Calculated properties

formula; symmetry; theory; remark; result; experiment
monoclinic magnesium dititanate (MgTi2O5); C2/c; r²SCAN shifted to the HSE06 gap; -; "refractive index extrapolated to infinite wavelength 2.17; ion-clamped dielectric constant 4.72; refractive index n (λ = 589 nm) 2.24; double refraction at long wavelengths 0.093; Δn at 589 nm 0.108; constringence 23"; MgTi2O5 (Cmcm): refractive index = 2.23 (at 589 nm, greatest principal value)
hexagonal Nb-Ni-Al compound Nb2NiAl3; P63/mmc; r²SCAN; -; formation energy from the elements -0.6 eV atom⁻¹; -
monoclinic Nb-Ru-Pd compound NbRuPd; C2/m; r²SCAN; -; worst-axis ρ_0λ 21.1 ×10⁻¹⁶ Ω m²; -
trigonal AmFr3Sb2O6; P-3m1; r²SCAN; -; "avg. Bader charge (Fr) 0.83 e; avg. Bader charge (Am) 2.15 e; avg. Bader charge (Sb) 1.69 e; avg. Bader charge (O) -1.34 e"; -
melilite-type BeCa2Si2O7; -; r²SCAN; -; "C11 225 GPa; C12 81.6 GPa; C13 60.5 GPa; C33 209 GPa; C44 49.5 GPa; C66 93.6 GPa"; -
rhombohedral Fe2Co4AlSi (iron cobalt aluminum silicide); R-3m; r²SCAN; -; "volume scaling exponent of the magnetic moment 0.30; bulk modulus B 219 GPa"; -
orthorhombic Sc2YIO8; Cmmm; r²SCAN; -; "distance between the nearest iodine and oxygen atoms 1.88 angstrom; distance between the nearest scandium and oxygen atoms 2.01 angstrom; distance between the nearest yttrium and oxygen atoms 2.16 angstrom"; -
monoclinic LiSrPuSe3 (lithium strontium plutonium selenide); P21/m; r²SCAN+rVV10; -; "avg. Bader charge (Li) 0.86 e; avg. Bader charge (Sr) 1.53 e; avg. Bader charge (Pu) 1.72 e; avg. Bader charge (Se) -1.37 e"; -
rhombohedral SrIn2SnBr6 (strontium indium tin bromide); R3; r²SCAN; -; band gap E_g neglecting spin-orbit coupling (r2SCAN) 2.87 eV; -
monoclinic Pb2O2H2BrCl; Cm; r²SCAN + spin-orbit coupling; -; "energy separation of the spin-split valence bands 100 meV; conduction-band spin splitting 18 meV"; -
orthorhombic BaNd2NiO5 (barium neodymium nickel oxide); Immm; r²SCAN+U; -; "conduction-band density-of-states effective mass 0.97 m_0; effective DOS N_c (T = 300 K) 2.4e+19 per cm³; energy difference from the first conduction band to the next with the same spin 0.88 eV; hole effective mass m_p* 1.9 m_0; hole DOS effective mass 5.1 m_0; effective valence band density of states (300 K) 2.9e+20 per cm³"; -
hexagonal CoEuOS; P63mc; r²SCAN; -; mean atomic volume 17 Å^3/atom; -
tetragonal In-Sn-Bi compound In9Sn2Bi; P4/mmm; r²SCAN; -; "reflectivity (450 nm) 84 %; reflectivity (550 nm) 85 %; reflectivity (633 nm) 83 %; reflectivity (650 nm) 83 %"; -
TmFe2O4; C2/m; r²SCAN+U; -; "light transmittance τ_v of a 10 nm layer 90 %; hyperbolic bandwidth 1.02 eV; ⟨ε_2^inter⟩ (800–2500 nm) 0.05"; -
monoclinic TaTl2Cl4F2; C2/m; r²SCAN+rVV10; -; "m_e*[010] 8.6 m_0; m_e* at 5° from a 10 m_0; effective electron mass at 5° to the ab-plane normal 24 m_0"; -
monoclinic Sc2Na3SbS6; C2/m; r²SCAN; -; "mean Bader atomic volume of sodium 9.2 Å^3; mean Bader atomic volume of scandium 10.3 Å^3; mean Bader atomic volume of antimony 19.1 Å^3; mean Bader atomic volume of sulfur 30.8 Å^3"; -
trigonal GdPtCrO6 (gadolinium platinum chromium oxide); P-31c; r²SCAN; -; "distance between the nearest chromium and oxygen atoms 1.88 angstrom; distance between the nearest platinum and oxygen atoms 1.98 angstrom; distance between the nearest gadolinium and oxygen atoms 2.33 angstrom"; -
monoclinic Cs2SmYS4 (cesium samarium yttrium sulfide); P2/m; HSE06; 4f levels left out; calculated minimum direct band gap 3.01 eV; -
monoclinic Li3PrPm2Se6 (lithium praseodymium promethium selenide); C2/m; r²SCAN shifted to the HSE06 gap; -; "refractive index n for 589 nm light polarised normal to (001) 2.61; n_a(589 nm) 2.75; index of refraction along b at a wavelength of 589 nm 2.75"; -
monoclinic Cs2RbUBr8 (cesium rubidium uranium bromide); P2/m; r²SCAN+rVV10 shifted to the HSE06 gap; -; "index of refraction along b at a wavelength of 589 nm 1.33; n at 589 nm along the indicatrix axis 32° from the crystallographic c axis 1.62; index of refraction at 50° to the a-axis for a wavelength of 589 nm 1.90"; -
trigonal Ti-Ta-W compound Ti2Ta4W3; P-3m1; r²SCAN; -; worst-axis ρ_0λ 10.9 ×10⁻¹⁶ Ω m²; -
orthorhombic Sc5Zr5Ge6 (scandium zirconium germanide); Amm2; r²SCAN; -; worst-axis ρ_0λ 47.2 ×10⁻¹⁶ Ω m²; -
orthorhombic Cr-Co-Ir compound Cr2Co5Ir; Amm2; r²SCAN; -; total magnetic moment per atom 0.3 μB per atom; -
Na2PdO3; C2/m; r²SCAN; -; bulk modulus 107 GPa; -
orthorhombic Sr-Au compound SrAu2; Imma; r²SCAN; -; "bare intraband plasma frequency ħω_p 4.73 eV; minimum Drude plasma frequency over polarization directions 3.92 eV; first (lowest) plasmon energy 7.24 eV; opaque-surface solar absorptance α_sol 46 %; light transmittance τ_v of a 10 nm layer 35 %; hyperbolic bandwidth 0.00 eV"; -
Nb4C3As; P63/mmc; r²SCAN; -; formation energy from the elements -0.7 eV atom⁻¹; -
rhombohedral strontium nitride bromide (Sr2NBr); R-3m; r²SCAN shifted to the HSE06 gap; -; "refractive index extrapolated to infinite wavelength 2.10; ion-clamped dielectric constant 4.40; refractive index n (λ = 589 nm) 2.21; double refraction at long wavelengths 0.023; Δn at 589 nm 0.024; constringence 11"; -
tetragonal Mg-Pd-Sn compound Mg2Pd9Sn; P4/mmm; r²SCAN; -; calculated E_gap 0.0 eV; -
cubic Rb2LiInH6 (rubidium lithium indium hydride); Fm-3m; r²SCAN; -; mean atomic volume 14 Å^3/atom; -
orthorhombic In-Sn-Bi compound In5SnBi2; Pbam; r²SCAN+rVV10; -; "electron occupation of the 5s subshell per indium atom 1.4; barycentre of the filled part of the In 5s band referenced to the Fermi energy -4.44 eV; electron occupation of the 5p subshell per indium atom 1.6; electron occupation of the 5s subshell per tin atom 1.7; barycentre of the filled part of the Sn 5s band referenced to the Fermi energy -6.52 eV; electron occupation of the 5p subshell per tin atom 2.2"; -
trigonal Bi3Te2S; P-3m1; r²SCAN+rVV10; -; bulk modulus 32 GPa; -
tetragonal Ca2NiPt3Sb4 (calcium nickel platinum antimonide); P-4m2; r²SCAN; -; "absorptive part of the interband relative permittivity at 0.5 eV 77; absorptive part of the interband relative permittivity at 0.75 eV 35; absorptive part of the interband relative permittivity at 1 eV 26; absorptive part of the interband relative permittivity at 1.25 eV 25; absorptive part of the interband relative permittivity at 1.5 eV 14; absorptive part of the interband relative permittivity at 2 eV 9.6"; -